Relaxed structures from a DFT study of Pd on Zr's site in HfZrO4 (P21)

They can include metastable forms and reference structures, such as a clean host or a free molecule. Learned potentials proposed many of the starting structures, and made any amorphous part.

A periodic cell (Hf16O64PdZr15, charge +3, atomic moments summing to 0.9 μB), relaxed in r2SCAN with forces of up to 0.21 eV/Å left:
96
Lattice="-0.0046 0 10.5321 10.0993 0 5.2652 -0.0023 10.1551 5.266" pbc="T T T"
O 2.145 0.556 1.877
Pd 1.344 2.265 2.347
O 0.374 3.886 2.808
O 2.861 3.082 3.303
O 0.273 1.322 3.802
O 5.266 1.26 3.871
O 0.152 6.357 3.888
O 0.13 3.847 4.232
O 7.901 0.647 4.502
O 2.813 5.829 4.504
O 2.902 0.693 4.566
Hf 3.89 2.482 5.133
Hf 1.205 5.189 5.523
O 2.172 8.363 5.926
O 2.251 3.349 5.952
O 7.374 3.389 6.006
O 4.821 6.35 6.433
O 4.885 1.266 6.481
O 9.986 1.475 6.454
O 4.907 3.796 6.673
O 2.19 0.767 7.143
O 7.278 0.787 7.112
O 7.139 5.832 7.147
O 2.171 5.859 7.189
Zr 1.178 2.51 7.719
Zr 6.256 2.559 7.737
Zr 6.207 7.642 7.705
Zr 1.173 7.701 7.728
Zr 8.936 0.044 8.045
Zr 3.892 5.105 8.037
Zr 8.743 5.19 8.136
Zr 3.914 10.138 8.083
O 7.947 3.3 8.63
O 2.902 8.329 8.602
O 7.948 8.271 8.573
O 2.782 3.344 8.674
O 0.129 1.249 9.04
O 5.223 1.283 9.124
O 0.21 6.358 9.126
O 5.226 6.353 9.112
O 5.215 3.812 9.315
O 0.19 8.918 9.308
O 5.256 8.887 9.307
O 0.051 3.815 9.541
O 2.818 0.787 9.78
O 7.902 0.762 9.779
O 2.874 5.844 9.808
O 7.851 5.866 9.841
Hf 3.867 2.534 10.333
Hf 8.836 2.483 10.4
Hf 3.886 7.63 10.358
Hf 8.929 7.66 10.363
Hf 1.156 0.003 10.6
Hf 1.247 5.117 10.635
Hf 6.178 5.088 10.705
Hf 1.218 10.121 10.676
Hf 6.211 10.122 10.71
O 7.201 3.285 11.216
O 2.208 8.348 11.23
O 7.243 8.358 11.235
O 2.114 3.245 11.284
O 9.911 1.214 11.66
O 4.81 1.27 11.729
O 4.842 6.351 11.732
O 9.881 6.403 11.766
O 4.796 3.806 11.912
O 4.88 8.886 11.926
O 9.9 8.989 11.879
O 9.939 3.809 11.97
O 7.205 0.75 12.399
O 2.188 5.815 12.392
O 7.19 5.769 12.445
Zr 6.164 2.543 12.964
Zr 1.187 7.572 13.011
Zr 6.258 7.613 13.008
Zr 3.854 5.115 13.297
Zr 3.873 10.151 13.308
Zr 8.894 5.099 13.354
O 7.866 3.249 13.838
O 2.864 8.352 13.863
O 7.958 8.362 13.864
O 5.198 6.345 14.374
O 5.149 3.799 14.591
O 0.184 8.891 14.553
O 5.233 8.889 14.581
O 7.837 5.882 15.046
Hf 8.771 2.417 15.489
Hf 3.861 7.629 15.605
Hf 8.92 7.594 15.61
Hf 6.186 5.093 15.93
Hf 6.204 10.151 15.949
O 7.273 8.406 16.494
O 9.854 6.141 16.979
O 9.936 8.784 17.171
O 4.858 8.894 17.169
Zr 8.892 10.081 18.489

A periodic cell (Hf16O64PdZr15, charge +4), relaxed in r2SCAN with forces of up to 0.44 eV/Å left:
96
Lattice="-0.0046 0 10.5321 10.0993 0 5.2652 -0.0023 10.1551 5.266" pbc="T T T"
O 0.486 1.535 2.512
O 2.966 3.201 3.341
O 5.263 1.271 3.934
O 0.141 6.315 3.905
O 0.204 3.76 4.118
O 2.764 0.725 4.456
O 7.95 0.721 4.619
O 2.809 5.916 4.553
Hf 3.843 2.525 5.129
Hf 6.214 0.031 5.468
Hf 1.167 5.114 5.484
O 7.192 3.251 5.973
O 2.224 3.36 6.003
O 2.264 8.564 6.024
O 4.806 1.269 6.505
O 9.896 1.259 6.48
O 4.874 6.339 6.482
O 4.844 3.818 6.687
O 2.17 9.749 6.938
O 2.2 0.706 7.216
O 7.142 0.711 7.218
O 7.218 5.811 7.182
O 2.159 5.898 7.191
Zr 1.165 2.564 7.661
Zr 6.23 7.593 7.74
Zr 6.186 2.575 7.757
Zr 1.149 7.71 7.791
Zr 3.899 0.002 8.103
Zr 3.825 5.085 8.074
Zr 8.858 5.083 8.089
Zr 3.972 10.078 8.167
O 7.912 3.276 8.63
O 7.926 8.337 8.635
O 2.829 3.265 8.652
O 2.928 8.227 8.698
O 0.101 1.285 9.037
O 0.185 6.447 9.141
O 5.233 1.278 9.199
O 0.148 3.849 9.25
O 5.218 6.345 9.162
O 5.211 3.808 9.335
O 5.265 8.898 9.32
O 0.178 9.078 9.334
O 2.816 0.746 9.843
O 7.997 0.766 9.783
O 2.847 5.768 9.91
O 7.858 5.814 9.851
Hf 3.857 2.537 10.372
Hf 8.822 2.598 10.401
Hf 3.899 7.566 10.387
Hf 8.879 7.599 10.393
Hf 1.061 0.064 10.475
Hf 1.101 5.09 10.588
Hf 6.239 0.038 10.716
Hf 6.166 5.077 10.704
Hf 1.307 10.008 10.83
O 2.051 3.155 11.157
O 7.182 3.29 11.254
O 2.205 8.203 11.338
O 7.232 8.384 11.268
O 10.045 1.29 11.473
O 4.776 1.243 11.806
O 4.786 6.326 11.814
O 9.899 6.385 11.771
O 4.806 3.801 11.925
O 9.856 3.832 11.921
O 4.842 8.885 11.924
O 9.877 8.891 11.851
O 7.223 0.801 12.422
O 7.162 5.801 12.447
O 1.974 5.304 12.578
Pd 1.246 3.382 12.933
Zr 6.152 2.571 13.017
Zr 6.209 7.619 12.982
Zr 1.15 7.563 13.098
Zr 8.883 5.151 13.319
Zr 8.782 10.043 13.263
Zr 3.905 5.053 13.401
O 7.851 3.318 13.892
O 7.96 8.276 13.876
O 2.88 8.318 13.951
O 5.264 6.358 14.452
O 5.185 3.825 14.612
O 0.196 8.846 14.569
O 5.302 8.896 14.586
O 7.927 5.832 15.135
Hf 8.828 2.61 15.544
Hf 4.018 7.599 15.605
Hf 8.935 7.642 15.676
Hf 6.238 5.062 15.987
O 7.303 8.445 16.543
O 9.952 6.379 17.01
O 9.747 3.85 17.085
O 4.895 8.87 17.184
O 9.957 8.877 17.265
Zr 8.828 10.11 18.551

A periodic cell (Hf16O64PdZr15, charge -2), relaxed in r2SCAN with forces of up to 0.17 eV/Å left:
96
Lattice="-0.0046 0 10.5321 10.0993 0 5.2652 -0.0023 10.1551 5.266" pbc="T T T"
O 2.119 0.287 1.941
Pd 1.263 3.339 2.455
O 3.021 3.247 3.349
O 5.251 1.287 3.894
O 0.214 6.377 3.852
O 0.121 1.238 3.987
O 0.161 3.853 4.137
O 7.869 0.726 4.536
O 2.877 0.726 4.597
O 2.872 5.789 4.551
Hf 3.875 2.538 5.089
Hf 6.212 0.014 5.447
Hf 1.137 0.072 5.403
Hf 1.185 5.109 5.451
O 2.131 8.183 5.875
O 7.216 3.243 5.954
O 2.199 3.28 5.966
O 9.802 1.188 6.407
O 4.837 1.274 6.491
O 4.861 6.342 6.453
O 4.873 3.81 6.682
O 2.13 0.726 7.197
O 7.191 0.702 7.199
O 2.152 5.756 7.208
O 7.215 5.79 7.192
Zr 6.246 2.532 7.74
Zr 1.174 2.571 7.746
Zr 6.222 7.635 7.732
Zr 1.208 7.665 7.711
Zr 3.842 0.03 8.07
Zr 9.004 0.088 8.056
Zr 3.875 5.087 8.069
Zr 8.924 5.102 8.076
Zr 3.822 10.152 8.087
O 2.899 3.249 8.621
O 7.929 3.279 8.615
O 2.951 8.229 8.6
O 7.946 8.31 8.591
O 0.167 1.304 9.132
O 5.198 1.284 9.144
O 5.248 6.341 9.117
O 0.188 6.367 9.125
O 0.217 3.834 9.319
O 5.244 3.813 9.346
O 0.22 8.886 9.305
O 5.247 8.884 9.345
O 2.821 0.771 9.849
O 7.827 0.777 9.813
O 2.858 5.814 9.822
O 7.914 5.831 9.838
Hf 8.941 2.52 10.347
Hf 3.871 2.548 10.379
Hf 3.864 7.61 10.386
Hf 8.938 7.635 10.361
Hf 6.198 0.012 10.704
Hf 1.164 5.126 10.689
Hf 6.247 5.071 10.703
Hf 1.143 0.017 10.753
O 7.254 3.277 11.248
O 2.221 3.374 11.22
O 2.194 8.415 11.204
O 7.245 8.354 11.218
O 4.906 6.355 11.706
O 9.901 6.35 11.733
O 4.82 1.279 11.751
O 9.863 1.305 11.794
O 4.892 3.821 11.938
O 9.925 3.829 11.945
O 4.861 8.892 11.949
O 9.886 8.854 11.921
O 2.259 5.971 12.381
O 7.174 0.694 12.455
O 7.225 5.792 12.464
Zr 6.232 2.55 13.02
Zr 6.253 7.646 12.996
Zr 1.182 7.688 12.969
Zr 8.904 0.035 13.339
Zr 3.865 5.088 13.32
Zr 8.929 5.09 13.328
O 7.951 3.249 13.876
O 7.952 8.342 13.874
O 2.891 8.36 13.872
O 5.234 6.36 14.376
O 5.277 3.827 14.603
O 0.173 8.924 14.582
O 5.242 8.903 14.591
O 7.906 5.827 15.108
Hf 8.947 2.526 15.65
Hf 3.873 7.608 15.612
Hf 8.924 7.647 15.605
Hf 6.236 5.067 15.972
O 7.235 8.359 16.487
O 9.927 6.391 17.006
O 9.762 3.855 17.103
O 4.835 8.876 17.188
O 9.893 8.927 17.163

A periodic cell (Hf16O64PdZr15, charge -3, atomic moments summing to 1 μB), relaxed in r2SCAN with forces of up to 0.18 eV/Å left:
96
Lattice="-0.0046 0 10.5321 10.0993 0 5.2652 -0.0023 10.1551 5.266" pbc="T T T"
O 2.137 0.305 1.944
Pd 1.219 3.296 2.498
O 3.109 3.215 3.365
O 5.272 1.276 3.905
O 0.231 6.389 3.861
O 0.133 1.253 3.998
O 0.03 3.916 4.249
O 7.88 0.71 4.546
O 2.895 0.716 4.608
O 2.874 5.778 4.563
Hf 3.897 2.545 5.091
Hf 1.152 0.08 5.409
Hf 6.225 0.002 5.461
Hf 1.176 5.097 5.456
O 7.187 3.205 5.944
O 2.191 3.268 5.948
O 2.142 8.189 5.888
O 9.812 1.198 6.419
O 4.848 1.258 6.502
O 4.866 6.34 6.461
O 4.869 3.813 6.672
O 2.14 0.712 7.207
O 7.202 0.686 7.21
O 2.152 5.756 7.214
O 7.22 5.769 7.206
Zr 6.243 2.53 7.733
Zr 6.24 7.614 7.744
Zr 1.214 7.657 7.725
Zr 1.196 2.573 7.76
Zr 3.855 0.025 8.08
Zr 9.01 0.093 8.066
Zr 3.872 5.086 8.073
Zr 8.964 5.062 8.08
Zr 3.836 10.154 8.097
O 2.951 3.222 8.569
O 7.929 3.238 8.606
O 2.953 8.237 8.603
O 7.953 8.32 8.595
O 0.181 1.302 9.145
O 5.225 1.267 9.149
O 5.245 6.337 9.12
O 0.188 6.371 9.139
O 0.256 3.828 9.306
O 5.262 3.815 9.343
O 0.23 8.893 9.313
O 5.253 8.874 9.36
O 7.846 0.741 9.831
O 2.852 5.827 9.81
O 7.902 5.857 9.831
O 2.834 0.767 9.856
Hf 8.929 2.512 10.381
Hf 3.886 2.551 10.381
Hf 3.86 7.596 10.394
Hf 8.944 7.63 10.36
Hf 6.205 0 10.716
Hf 1.177 5.088 10.735
Hf 6.254 5.079 10.707
Hf 1.152 0.023 10.765
O 2.29 3.417 11.138
O 7.254 8.345 11.227
O 2.2 8.424 11.206
O 7.261 3.281 11.255
O 9.9 6.35 11.74
O 4.921 6.352 11.702
O 4.836 1.275 11.762
O 9.878 1.306 11.809
O 4.92 3.819 11.938
O 9.899 8.857 11.934
O 9.94 3.821 11.997
O 4.87 8.881 11.967
O 2.283 5.997 12.379
O 7.192 0.7 12.458
O 7.239 5.783 12.472
Zr 6.236 2.557 13.034
Zr 6.259 7.624 13.009
Zr 1.185 7.694 12.973
Zr 3.837 5.036 13.327
Zr 8.951 5.088 13.343
Zr 8.917 0.039 13.353
O 7.972 3.24 13.878
O 7.96 8.332 13.88
O 2.899 8.358 13.884
O 5.227 6.348 14.38
O 5.339 3.825 14.605
O 0.183 8.928 14.592
O 5.249 8.889 14.607
O 7.911 5.829 15.117
Hf 8.953 2.538 15.649
Hf 3.877 7.594 15.615
Hf 8.938 7.642 15.615
Hf 6.247 5.065 15.983
O 7.242 8.344 16.497
O 9.668 3.916 17.008
O 9.943 6.412 17.028
O 4.852 8.87 17.205
O 9.899 8.939 17.168

A periodic cell (Hf16O64PdZr15, charge +4), relaxed in r2SCAN with forces of up to 0.47 eV/Å left:
96
Lattice="-0.0046 0 10.5321 10.0993 0 5.2652 -0.0023 10.1551 5.266" pbc="T T T"
O 2.033 0.368 1.883
Pd 1.238 2.087 2.341
Zr 3.947 0.011 2.747
O 0.499 3.849 2.863
O 2.847 2.133 3.5
O 0.192 1.245 3.804
O 5.261 1.295 3.931
O 0.187 6.345 3.882
O 0.161 3.816 4.296
O 7.898 0.653 4.492
O 2.782 0.968 4.469
Hf 3.998 2.622 5.3
Hf 1.246 5.2 5.526
O 2.153 8.328 5.879
O 2.298 3.408 5.99
O 7.348 3.363 5.997
O 9.908 1.47 6.401
O 4.859 6.358 6.428
O 4.88 1.285 6.511
O 4.963 3.826 6.726
O 2.209 0.804 7.053
O 7.24 0.763 7.13
O 7.207 5.842 7.137
O 2.212 5.913 7.185
Zr 1.194 2.526 7.725
Zr 6.227 7.641 7.695
Zr 1.183 7.728 7.714
Zr 6.288 2.548 7.796
Zr 3.861 0.002 8.047
Zr 3.896 5.136 8.059
Zr 8.82 5.161 8.136
O 7.992 3.291 8.618
O 7.944 8.272 8.577
O 2.892 8.407 8.626
O 2.757 3.399 8.718
O 0.115 1.244 9.003
O 5.196 1.301 9.136
O 0.235 6.351 9.114
O 5.246 6.38 9.111
O 5.216 3.827 9.343
O 0.163 8.884 9.311
O 5.24 8.932 9.281
O 0.058 3.807 9.519
O 2.779 0.803 9.751
O 7.861 0.78 9.772
O 7.879 5.846 9.828
O 2.89 5.877 9.811
Hf 3.836 2.557 10.34
Hf 3.884 7.67 10.338
Hf 8.815 2.495 10.411
Hf 8.934 7.644 10.358
Hf 1.286 5.079 10.625
Hf 6.199 0.009 10.671
Hf 6.207 5.106 10.695
Hf 1.071 10.094 10.712
Hf 6.211 10.145 10.697
O 7.178 3.292 11.218
O 7.25 8.379 11.216
O 2.235 8.451 11.22
O 2.114 3.181 11.361
O 9.857 1.204 11.67
O 4.778 1.283 11.728
O 4.878 6.402 11.719
O 9.898 6.398 11.76
O 4.764 3.835 11.949
O 4.877 8.92 11.901
O 9.869 8.971 11.856
O 9.951 3.8 11.977
O 7.158 0.756 12.416
O 2.24 5.843 12.361
O 7.206 5.799 12.436
Zr 6.139 2.559 12.979
Zr 1.209 7.559 12.995
Zr 6.273 7.663 12.975
Zr 8.919 5.115 13.332
Zr 3.953 5.27 13.258
Zr 8.88 10.146 13.295
O 7.818 3.294 13.836
O 2.884 8.335 13.841
O 7.955 8.343 13.877
O 5.267 6.408 14.38
O 0.175 8.874 14.527
O 5.047 3.867 14.587
O 5.223 8.921 14.571
O 2.851 5.812 15.006
O 7.879 5.854 15.054
Hf 8.756 2.438 15.446
Hf 3.868 7.633 15.608
Hf 8.926 7.557 15.615
Hf 1.12 10.14 15.826
Hf 6.238 5.112 15.945
O 7.28 8.422 16.489
O 9.905 6.124 16.973
O 9.936 8.789 17.158
O 4.847 8.905 17.159
Zr 8.85 10.08 18.498

A periodic cell (Hf32O128PdZr31, charge +4), relaxed in r2SCAN with forces of up to 0.12 eV/Å left:
192
Lattice="10.1016 -10.1551 -0.0009 -10.1016 -10.1551 0.0009 -10.097 0 -10.5312" pbc="T T T"
Hf -8.987 -15.221 -10.492
Hf -13.971 -15.251 -10.385
Hf -13.969 -10.151 -10.359
Hf -8.916 -10.171 -10.364
Hf -3.895 -10.133 -10.375
Hf -13.98 -5.088 -10.363
Hf -8.931 -5.062 -10.368
O -8.01 -17.157 -9.924
O -7.92 -12.031 -9.798
O -12.941 -11.942 -9.841
O -2.838 -11.919 -9.801
O -12.959 -6.899 -9.847
O -2.894 -6.892 -9.847
O -7.89 -6.834 -9.827
O -7.817 -1.607 -9.789
O -10.284 -8.879 -9.38
O -5.206 -3.821 -9.352
O -10.431 -16.462 -9.255
O -5.3 -13.967 -9.291
O -10.229 -13.932 -9.347
O -15.42 -8.925 -9.286
O -5.265 -8.87 -9.326
O -0.163 -8.899 -9.32
O -10.284 -3.78 -9.315
O -5.234 -16.518 -9.158
O -15.316 -11.468 -9.15
O -5.241 -11.413 -9.155
O -0.195 -11.428 -9.238
O -10.284 -11.406 -9.109
O -10.29 -6.327 -9.143
O -5.244 -6.332 -9.132
O -18.003 -10.581 -8.884
O -12.964 -14.517 -8.637
O -2.914 -14.53 -8.615
O -7.95 -9.463 -8.614
O -13.012 -9.449 -8.614
O -2.929 -9.425 -8.621
O -7.924 -4.271 -8.634
O -8.087 -15.015 -8.529
Pd -8.82 -16.922 -8.149
Zr -13.927 -12.713 -8.078
Zr -3.908 -12.694 -8.085
Zr -13.957 -7.612 -8.074
Zr -8.921 -7.598 -8.084
Zr -3.903 -7.58 -8.062
Zr -8.971 -12.649 -8.026
O 0.502 -8.625 -8.032
Zr -8.931 -2.474 -8.022
Zr -1.312 -10.284 -7.844
Zr -6.149 -15.251 -7.696
Zr -11.319 -15.209 -7.723
Zr -11.285 -10.128 -7.738
Zr -6.238 -10.141 -7.74
Zr -6.256 -5.058 -7.741
Zr -11.278 -5.037 -7.741
Zr -16.2 -10.243 -7.65
O -7.092 -17.117 -7.24
O -12.237 -11.99 -7.194
O -7.197 -12.025 -7.217
O -2.147 -12.024 -7.204
O -12.268 -6.884 -7.197
O -7.21 -6.909 -7.198
O -2.169 -6.872 -7.189
O -7.145 -1.953 -7.132
O -9.92 -13.976 -6.673
O -9.92 -8.864 -6.686
O -4.839 -8.882 -6.661
O -4.85 -3.81 -6.666
O -9.892 -3.707 -6.656
O -4.829 -13.957 -6.641
O -14.937 -8.89 -6.624
O -4.866 -16.497 -6.483
O -14.919 -11.42 -6.481
O -9.883 -11.419 -6.48
O -4.833 -11.414 -6.487
O 0.192 -11.23 -6.502
O -9.903 -6.295 -6.491
O -4.859 -6.341 -6.466
O -9.885 -16.555 -6.436
O -2.073 -9.383 -6.058
O 2.762 -9.421 -6.135
O -7.25 -14.48 -6.002
O -2.166 -14.468 -5.958
O -12.289 -9.41 -5.966
O -7.237 -9.416 -5.972
O -2.205 -4.334 -5.968
O -7.22 -4.392 -5.933
Hf -6.213 -12.683 -5.45
Hf -11.271 -7.59 -5.456
Hf -6.237 -17.786 -5.449
Hf -11.275 -12.689 -5.43
Hf -1.146 -12.663 -5.418
Hf -6.22 -7.61 -5.442
Hf -1.261 -7.563 -5.416
Hf -6.18 -2.596 -5.42
Hf -8.91 -15.218 -5.091
Hf -3.859 -15.217 -5.105
Hf -13.951 -10.14 -5.076
Hf -8.922 -10.136 -5.103
Hf -3.85 -10.12 -5.124
Hf -8.921 -5.069 -5.093
Hf -3.892 -5.068 -5.094
Hf 1.312 -10.269 -5.01
O -2.854 -17.021 -4.572
O -7.872 -11.931 -4.554
O -2.805 -11.894 -4.575
O -7.905 -6.88 -4.565
O -2.874 -6.851 -4.559
O 2.227 -6.845 -4.585
O -2.834 -1.78 -4.556
O 2.234 -12.026 -4.529
O -0.045 -8.856 -4.337
O -5.25 -13.943 -4.068
O -0.194 -13.942 -4.067
O -10.299 -8.87 -4.083
O -5.222 -8.88 -4.069
O 4.835 -8.884 -4.069
O -0.183 -3.796 -4.071
O -5.242 -3.826 -4.034
O -5.242 -16.486 -3.892
O -0.199 -16.488 -3.899
O -10.277 -11.415 -3.889
O -5.199 -11.394 -3.895
O 4.879 -11.431 -3.873
O -5.244 -6.348 -3.853
O -0.201 -6.34 -3.879
O -0.132 -11.424 -3.841
O -7.943 -14.519 -3.359
O -2.903 -14.497 -3.369
O -2.816 -9.377 -3.424
O 2.225 -9.443 -3.357
O -2.913 -19.578 -3.333
O 2.139 -14.562 -3.305
O -7.949 -9.436 -3.339
O -2.885 -4.359 -3.35
Zr -3.913 -17.736 -2.825
Zr -8.906 -12.692 -2.829
Zr -3.854 -12.667 -2.841
Zr 1.201 -12.71 -2.753
Zr -8.917 -7.58 -2.844
Zr -3.878 -7.599 -2.784
Zr 1.187 -7.608 -2.848
Zr -3.865 -2.543 -2.79
Zr -6.247 -15.228 -2.484
Zr -1.2 -15.203 -2.518
Zr -11.32 -10.156 -2.53
Zr -1.201 -10.184 -2.478
Zr -6.235 -10.149 -2.494
Zr -1.177 -5.063 -2.466
Zr 3.911 -10.151 -2.445
Zr -6.232 -5.079 -2.447
O -2.205 -17.028 -1.932
O -7.217 -11.963 -1.869
O -2.144 -11.99 -1.934
O 2.897 -11.973 -1.899
O -7.234 -6.896 -1.874
O -2.166 -6.889 -1.932
O 2.878 -6.899 -1.936
O -2.164 -1.816 -1.922
O 0.155 -8.895 -1.502
O 0.157 -13.963 -1.421
O -4.851 -13.949 -1.418
O -9.973 -8.851 -1.431
O -4.887 -8.885 -1.39
O 5.251 -8.871 -1.392
O -4.882 -3.806 -1.372
O 0.18 -3.794 -1.399
O 0.166 -16.487 -1.281
O -9.901 -11.428 -1.274
O -4.882 -16.483 -1.218
O -4.81 -11.416 -1.241
O 0.197 -11.436 -1.176
O 5.262 -11.417 -1.206
O -4.859 -6.349 -1.207
O 0.205 -6.345 -1.216
O -2.191 -14.504 -0.708
O 2.826 -14.476 -0.661
O -7.271 -9.408 -0.709
O -2.22 -9.42 -0.73
O 2.847 -9.413 -0.701
O 7.948 -9.42 -0.658
O -2.211 -4.332 -0.695
O 2.843 -4.27 -0.708
Hf -1.256 -17.708 -0.254
Hf -6.077 -12.726 -0.234
Hf -1.177 -12.695 -0.162
Hf 3.876 -12.679 -0.167
Hf -6.202 -7.633 -0.171
Hf -1.172 -7.613 -0.202
Hf 3.858 -7.604 -0.17
Hf -1.195 -2.548 -0.182
Hf -9.018 -10.105 -0.077

A periodic cell (Hf32O128PdZr31, charge +4), relaxed in r2SCAN with forces of up to 0.12 eV/Å left:
192
Lattice="10.1016 -10.1551 -0.0009 -10.1016 -10.1551 0.0009 -10.097 0 -10.5312" pbc="T T T"
Hf -19.06 -10.2 -10.457
Hf -8.817 -15.238 -10.371
Hf -13.978 -10.156 -10.357
Hf -8.936 -10.174 -10.355
Hf -3.939 -10.159 -10.354
Hf -13.961 -5.082 -10.362
Hf -13.999 -15.2 -10.347
Hf -8.942 -5.06 -10.345
O -7.944 -1.838 -9.875
O -7.906 -11.953 -9.822
O -12.953 -11.941 -9.819
O -2.864 -11.934 -9.833
O -12.988 -6.891 -9.822
O -7.9 -6.85 -9.813
O -7.971 -17.141 -9.655
O -2.717 -6.764 -9.748
O -10.301 -18.868 -9.342
O -10.308 -14.193 -9.323
O -5.221 -13.921 -9.329
O -15.396 -8.886 -9.299
O -10.319 -8.916 -9.338
O -5.256 -8.857 -9.313
O -10.313 -3.781 -9.315
O -5.261 -3.788 -9.321
O -0.233 -11.365 -9.175
O -5.304 -16.492 -9.082
O -10.292 -11.517 -9.113
O -15.351 -11.412 -9.129
O -5.244 -11.397 -9.13
O -10.3 -6.348 -9.115
O -5.202 -6.332 -9.109
O -8.07 -19.958 -8.602
O -13.019 -14.471 -8.602
O -7.864 -14.489 -8.645
O -2.905 -14.521 -8.599
O -13.034 -9.452 -8.588
O -7.952 -9.443 -8.613
O -2.882 -9.403 -8.643
O -7.954 -4.336 -8.597
Pd -8.862 -18.237 -8.159
Zr -13.981 -12.669 -8.05
Zr -3.845 -12.645 -8.074
Zr -8.926 -7.611 -8.054
Zr -8.924 -2.488 -8.068
Zr -8.898 -12.719 -8.04
Zr -13.977 -7.613 -8.045
Zr -3.889 -7.592 -8.04
Zr -6.127 -15.052 -7.783
Zr -16.243 -10.158 -7.751
O -9.626 -16.475 -7.677
Zr -11.288 -10.166 -7.741
Zr -1.232 -10.171 -7.749
Zr -6.249 -10.128 -7.719
Zr -11.281 -5.057 -7.724
Zr -6.26 -5.057 -7.722
Zr -11.417 -15.172 -7.634
O -12.266 -11.997 -7.173
O -7.202 -11.996 -7.186
O -2.162 -11.971 -7.181
O -12.318 -6.879 -7.162
O -7.228 -6.895 -7.165
O -2.146 -6.894 -7.157
O -7.216 -1.786 -7.16
O -7.247 -18.204 -7.016
O -4.821 -13.907 -6.657
O -9.933 -8.881 -6.681
O -4.862 -8.867 -6.655
O 0.181 -8.913 -6.698
O -9.92 -3.794 -6.662
O -4.889 -3.788 -6.653
O -9.929 -13.968 -6.64
O -14.942 -8.87 -6.583
O -5.053 -16.448 -6.464
O -14.978 -11.392 -6.475
O -9.901 -11.416 -6.471
O -4.865 -11.395 -6.459
O 0.162 -11.424 -6.459
O -9.938 -6.343 -6.427
O -4.864 -6.333 -6.445
O 0.135 -6.339 -6.263
O -7.235 -14.505 -6.022
O -2.201 -14.482 -5.958
O -12.283 -9.432 -5.969
O -7.254 -9.402 -5.964
O -2.203 -9.428 -5.965
O 2.775 -9.191 -6.045
O -7.269 -4.323 -5.947
O -2.237 -4.306 -5.944
Hf -11.261 -12.666 -5.423
Hf -6.214 -12.668 -5.415
Hf -1.187 -12.714 -5.423
Hf -1.292 -7.667 -5.377
Hf -11.294 -7.625 -5.426
Hf -6.237 -7.607 -5.42
Hf -6.246 -2.534 -5.428
Hf -6.107 -17.696 -5.228
Hf -3.855 -15.214 -5.078
Hf -13.956 -10.157 -5.089
Hf -3.906 -10.153 -5.072
Hf -8.932 -10.143 -5.113
Hf -8.936 -5.079 -5.072
Hf -3.928 -5.06 -5.066
Hf -8.868 -15.135 -5.022
Hf 1.046 -10.198 -5.038
O -2.9 -17.046 -4.588
O -7.904 -11.955 -4.566
O 2.202 -11.876 -4.555
O 2.258 -6.786 -4.595
O -2.842 -1.78 -4.555
O -2.853 -11.943 -4.55
O -7.899 -6.869 -4.513
O -2.891 -6.864 -4.54
O -5.246 -13.961 -4.065
O -10.302 -8.884 -4.085
O -0.231 -8.89 -4.059
O -5.268 -3.796 -4.05
O -0.201 -13.954 -4.041
O -5.263 -8.878 -4.044
O 4.855 -8.888 -4.018
O -0.201 -3.784 -4.038
O -10.277 -11.419 -3.885
O -5.237 -11.417 -3.858
O -0.192 -11.409 -3.855
O 4.862 -11.414 -3.87
O -0.162 -6.336 -3.876
O -5.196 -16.479 -3.799
O -0.175 -16.502 -3.773
O -5.258 -6.341 -3.828
O -2.9 -19.587 -3.35
O 2.189 -9.392 -3.442
O -7.92 -14.475 -3.331
O -2.883 -14.522 -3.347
O 2.164 -14.487 -3.334
O -7.949 -9.433 -3.338
O -2.903 -9.428 -3.337
O -2.91 -4.374 -3.338
Zr -3.88 -17.779 -2.762
Zr -8.929 -12.669 -2.781
Zr -3.862 -12.683 -2.788
Zr 1.174 -12.69 -2.777
Zr -8.922 -7.639 -2.778
Zr -3.89 -7.605 -2.759
Zr 1.173 -7.599 -2.795
Zr -3.882 -2.534 -2.798
Zr -11.311 -10.195 -2.536
Zr 3.842 -10.155 -2.459
Zr -6.24 -10.149 -2.462
Zr -6.234 -5.051 -2.461
Zr -1.19 -5.068 -2.465
Zr -6.235 -15.207 -2.423
Zr -1.184 -15.204 -2.425
Zr -1.22 -10.154 -2.423
O -2.189 -17.053 -1.954
O -7.223 -11.959 -1.912
O -2.154 -11.999 -1.893
O 2.875 -11.97 -1.91
O -2.171 -6.902 -1.911
O 2.89 -6.903 -1.933
O -2.167 -1.857 -1.934
O -7.333 -6.805 -1.775
O -4.878 -13.954 -1.39
O 0.215 -13.981 -1.374
O -9.982 -8.923 -1.446
O -4.914 -8.866 -1.367
O 0.169 -8.884 -1.417
O 5.207 -8.889 -1.385
O -4.878 -3.8 -1.391
O 0.176 -3.812 -1.393
O -4.852 -16.503 -1.158
O -9.933 -11.446 -1.234
O -4.862 -11.413 -1.197
O 0.174 -11.437 -1.183
O 5.229 -11.414 -1.206
O -4.894 -6.344 -1.174
O 0.191 -6.345 -1.193
O 0.082 -16.514 -0.953
O -2.237 -14.467 -0.71
O 2.862 -14.455 -0.69
O 7.843 -9.455 -0.744
O -7.298 -9.38 -0.693
O -2.227 -9.4 -0.696
O 2.816 -9.406 -0.718
O -2.209 -4.346 -0.691
O 2.843 -4.338 -0.696
Hf -1.332 -17.873 -0.286
Hf -6.239 -12.695 -0.17
Hf 3.871 -12.656 -0.166
Hf -1.18 -7.608 -0.162
Hf 3.847 -7.607 -0.157
Hf -1.199 -2.546 -0.173
Hf -1.18 -12.737 -0.139
Hf -6.247 -7.617 -0.148
